DFT results

Compound  Symmetry  Theory  Remark  Result
W₈TiTa  P-1  rev-vdW-DF2  doubtful: it includes the strain energy of another functional's geometry  enthalpy of formation -0.07 eV per atom
Mg3RhCd2  P4/mmm  DFT (r2SCAN)  -  bulk modulus K 68 GPa